First-principles data

Task: estimate the r²SCAN result for RuUH6 (R-3m).
Answer: energy above hull 2 meV/atom, cohesive energy 3.50 eV/atom, density 8.90 g/cm³ and formation energy with spin-orbit coupling -0.280 eV/atom

Task: estimate the r²SCAN result for Ba3WO6 (R-3).
Answer: electron mass (in the ab plane) 1.1 m_e and electron mass (along c) 1.3 m_e

Q: What does r²SCAN give for InCuRhHf (F-43m)?
A: The nearest neighbours (Hf–Cu) is 2.78 Å, the nearest neighbours (Hf–Rh) is 2.78 Å and the nearest neighbours (Rh–In) is 2.78 Å.

Task: estimate the r2SCAN+rVV10 result for Bi6PtIr (C2/m).
Answer: theoretical band gap 0.00 eV

Task: estimate the r²SCAN result for BeTl3F5 (I4/mcm).
Answer: energy above hull 9 meV/atom, cohesive energy 4.07 eV/atom, density 7.72 g/cm³ and formation energy with spin-orbit coupling -2.397 eV/atom

Q: What does HSE give for LuNaP2S6 (P-1)?
A: The theoretical least direct gap is 3.59 eV and the theoretical band gap with spin-orbit coupling is 3.56 eV.

Task: estimate the r2SCAN+rVV10 result for LiI2Br (P1).
Answer: formation energy -0.82 eV/atom

Task: estimate the r²SCAN result for CaCo2P2 (P-3m1).
Answer: nearest neighbours (Co–P) 2.16 Å and nearest neighbours (Ca–P) 2.89 Å